ScBiO2Se (Cmcm) by PBEsol (remark: doubtful: the cell and its end members may not have kept one structure) => energy of mixing from Bi2O2Se and Sc2O2Se in the I4/mmm structure 39.38 meV/atom